Simulation summary

iodine-doped 2H-MoSe2 (P63/mmc) at a doping concentration of 2.0×10²¹ cm⁻³ (6.25% of Se sites), bulk layered crystal, periodic array of neutral dopants, at the undoped r2SCAN+rVV10 lattice, no spin-orbit coupling by TASK on r²SCAN+rVV10 geometries (remark: the same calculation in HSE06 missed its lab check) => calculated change in the band gap (undoped host with as many electrons in jellium) -0.021 eV
1.4×10²¹ cm⁻³ Si-doped InAlP2 (P-4m2 host, In-site dopant fraction 12.5%), ordered alloy, periodic array of neutral dopants, at the undoped r2SCAN lattice, no spin-orbit coupling by LAK on r²SCAN geometries (remark: the same calculation in HSE06 missed its lab check) => calculated change in the band gap (undoped host with as many electrons in jellium) 0.000 eV
Mg-doped InAlP2 (P-4m2, 6.25% of Al sites substituted, 6.8×10²⁰ cm⁻³), ordered alloy, periodic array of neutral dopants, at the undoped r2SCAN lattice, no spin-orbit coupling by HSE06 on r²SCAN geometries (remark: this method missed its lab check) => calculated change in the band gap (undoped host with as many holes in jellium) -0.005 eV, optical effective mass (undoped host with as many holes in jellium) 0.621 m_e, unscreened plasma energy (undoped host with as many holes in jellium) 1.23 eV
BAs (F-43m) at 3.12% Be occupancy of the B site (1.1×10²¹ Be atoms per cm³), periodic array of neutral dopants, at the undoped r2SCAN lattice, no spin-orbit coupling by TASK on r²SCAN geometries (remark: the same calculation in HSE06 missed its lab check) => calculated change in the band gap (undoped host with as many holes in jellium) 0.020 eV, optical effective mass (undoped host with as many holes in jellium) 0.312 m_e, unscreened plasma energy (undoped host with as many holes in jellium) 2.25 eV
tin-doped Ga2O3 in the α (R-3c) phase (Sn on 3.12% of Ga sites, 1.3×10²¹ Sn atoms per cm³), periodic array of neutral dopants, at the undoped r2SCAN lattice, no spin-orbit coupling by LAK on r²SCAN geometries (remark: the same calculation in HSE06 missed its lab check) => calculated change in the band gap (undoped host with as many electrons in jellium) -0.014 eV, optical effective mass (undoped host with as many electrons in jellium) 0.438 m_e, unscreened plasma energy (undoped host with as many electrons in jellium) 2.02 eV
AlP (F-43m) at 6.25% Be occupancy of the Al site (1.5×10²¹ Be atoms per cm³), periodic array of neutral dopants, at the undoped r2SCAN lattice, no spin-orbit coupling by TASK on r²SCAN geometries (remark: the same calculation in HSE06 missed its lab check) => calculated change in the band gap (undoped host with as many holes in jellium) 0.060 eV, optical effective mass (undoped host with as many holes in jellium) 0.658 m_e, unscreened plasma energy (undoped host with as many holes in jellium) 1.78 eV
AlAs (F-43m) at 6.25% Se occupancy of the As site (1.4×10²¹ Se atoms per cm³), periodic array of neutral dopants, at the undoped r2SCAN lattice, no spin-orbit coupling by LAK on r²SCAN geometries (remark: the same calculation in HSE06 missed its lab check) => calculated change in the band gap (undoped host with as many electrons in jellium) -0.010 eV, optical effective mass (undoped host with as many electrons in jellium) 0.461 m_e, unscreened plasma energy (undoped host with as many electrons in jellium) 2.02 eV
GaSb (F-43m) at 6.25% Sn occupancy of the Ga site (1.1×10²¹ Sn atoms per cm³), periodic array of neutral dopants, at the undoped r2SCAN+rVV10 lattice, no spin-orbit coupling by DFT-r2SCAN (remark: the same calculation in HSE06 missed its lab check) => calculated change in the band gap (undoped host with as many electrons in jellium) 0.000 eV
MgZnO2 (Pmc21) with Ga on 6.25% of the Mg sites (1.3×10²¹ cm⁻³), ordered alloy, periodic array of neutral dopants, at the undoped r2SCAN lattice, no spin-orbit coupling by LAK on r²SCAN geometries (remark: the same calculation in HSE06 missed its lab check) => calculated change in the band gap (undoped host with as many electrons in jellium) -0.011 eV, rise of the absorption edge (undoped host with as many electrons in jellium) 1.085 eV, optical effective mass (undoped host with as many electrons in jellium) 0.504 m_e, unscreened plasma energy (undoped host with as many electrons in jellium) 1.90 eV
Be-substituted AlAs (F-43m, 3.12% Be occupancy on the Al site, 6.8×10²⁰ cm⁻³), periodic array of neutral dopants, at the undoped r2SCAN lattice, no spin-orbit coupling by TASK on r²SCAN geometries (remark: the same calculation in HSE06 missed its lab check) => calculated change in the band gap (undoped host with as many holes in jellium) 0.028 eV, optical effective mass (undoped host with as many holes in jellium) 0.557 m_e, unscreened plasma energy (undoped host with as many holes in jellium) 1.30 eV
selenium-doped c-BN (F-43m) (Se on 6.25% of N sites, 5.3×10²¹ Se atoms per cm³), periodic array of neutral dopants, at the undoped r2SCAN lattice, no spin-orbit coupling by TASK on r²SCAN geometries (remark: the same calculation in HSE06 missed its lab check) => calculated change in the band gap (undoped host with as many electrons in jellium) -0.117 eV, optical effective mass (undoped host with as many electrons in jellium) 0.450 m_e, unscreened plasma energy (undoped host with as many electrons in jellium) 4.03 eV
Fd-3m germanium host with magnesium impurities at 3.12% occupancy of the Ge site (1.4×10²¹ cm⁻³), periodic array of neutral dopants, at the undoped r2SCAN lattice, no spin-orbit coupling, conduction band edge taken at L by DFT-r2SCAN (remark: the same calculation in HSE06 missed its lab check; the band edge that is followed isn't the host's outermost in this method) => calculated change in the band gap (undoped host with as many holes in jellium) 0.030 eV